Simulation summary

With r²SCAN+rVV10//rev-vdW-DF2, we obtain for SiHN(C(CH3)(NCH3))(CH3) adsorbed on a nickel/silicon-terminated NiSi(111) slab (remark: the same calculation in rev-vdW-DF2 missed its lab check; the surface itself rearranges) a formation energy (against CH4(g), NH3(g), SiH4(g) and H2(g)) of 2.36 eV.
With HISS, we obtain for substitutional N on the O site in amorphous In-Zn-O (In:Zn = 2:1) (O site, originally CN = 3 with r(O–In) = 2.04, 2.05, 2.11 Å, E_C − E_F = 0, w.r.t. ½N2 and ½O2) (remark: a learned potential made the glass; not checked against measurements, and a related check on crystals missed; one site in one model; includes a lasting rearrangement of the glass) a formation energy (charge +1) of 6.39 eV.
With r²SCAN+rVV10//rev-vdW-DF2, we obtain for Hf(NH3)/HfN(100) with mixed Hf/N termination (remark: the same calculation in rev-vdW-DF2 missed its lab check; the program warned about an electronic state) a formation energy (against Hf(s) and NH3(g)) of 1.02 eV.
With rev-vdW-DF2, we obtain for cyclo[CH2CH2CH2CHCHCH] adsorbed on Mo(111) (remark: this method missed its lab check) a formation energy (against CH4(g) and H2(g)) of 3.92 eV.